Simulation summary

Crystal & Symmetry & Functional & Theoretical smallest direct gap from G0W0 with spin-orbit coupling [eV] & Theoretical energy of the minimum direct gap above Eg in G₀W₀ with SO coupling [eV] \\
\hline
Ba3(BO3)2 & R-3c & G₀W₀@r2SCAN (with r2SCAN's spin-orbit coupling added) & 6.92 & 0.03 \\
MoTeSe & Cm, no. 8 & G₀W₀@r2SCAN (with r2SCAN's spin-orbit coupling added) & 1.33 & 0.20 \\
Bi2O3 (bismuth oxide) & Cmc21, no. 36 & G₀W₀@r2SCAN (with r2SCAN's spin-orbit coupling added) & 4.04 & 0.25 \\
Rb3SbTe4 & R3c, no. 161 & G₀W₀@r2SCAN (with r2SCAN's spin-orbit coupling added) & 1.78 & 0.00 \\